aluminum nitride, pair made of the nitrogen self-interstitial and a boron atom occupying an aluminum lattice site, charge +1, spin 1, about Cs symmetry, nucleus: Al with 4 N at 1.87 to 1.90 Å, 4.2 Å from the atom with the most spin, mean of 2 alike / DFT-HSE06 (remark: the ground state is unsure; the isotropic part lacks core polarization) / smallest-magnitude principal value of the ²⁷Al hyperfine tensor 5.89 MHz / intermediate-magnitude principal value of the ²⁷Al hyperfine tensor 5.95 MHz / largest-magnitude principal component of A(²⁷Al) 8.54 MHz